Computed values

[r2SCAN meta-GGA] HfZrCuIn (P4mm, #99): calculated band-gap energy (incl. SOC) = 0.00 eV
[r2SCAN meta-GGA] ZrTiO4 (P2/c): average electron effective mass = 2.50 mₑ